Computed values

1. Hf$_{5}$W$_{3}$O$_{19}$ (space group P$\bar{1}$, triclinic): HSE06 theoretical band gap 3.65 eV
2. LaLuSe3 (space group Cmcm): HSE06 theoretical band gap 1.13 eV
3. BaAu$_{2}$SnSe$_{4}$ (space group P$\bar{4}$2$_{1}$c, tetragonal): HSE06 theoretical band gap 2.43 eV
4. Zn3BeAlAsS4 (space group C2): r2SCAN theoretical band gap 2.39 eV